DFT results

Calculations on PdAl intermetallic (R-3) with DFT (r2SCAN) yield a mean atomic volume of 14.3 Å³/atom. Calculations on LiGeSbSe3 (P21) with r2SCAN+rVV10 yield a mean atomic volume of 23.3 Å³/atom.